Calculated properties

Hg1 S1 Se1 Zn1 [Cc] | r²SCAN (remark: doubtful: it includes the strain energy of another functional's geometry) | energy relative to the composition-weighted average of Hg$_{2}$SSe and Zn$_{2}$SSe in their I$\bar{4}$2d forms 6.257 meV/atom